Simulation summary

[r²SCAN] Hg2Be3S3Te2 (#160): density = 5.895 g/cc, average nearest-neighbor distance = 2.274 Å, lattice parameter a = 3.911 Å, c lattice constant = 49.72 Å, mean distance d_avg of the 4 nearest atoms from the Be site = 2.317 Å
[r²SCAN] ordered In1.5Ga1.5As2Bi (#156) (remark: without LO-TO splitting): maximum zone-center phonon frequency (no LO-TO splitting) = 248 cm-1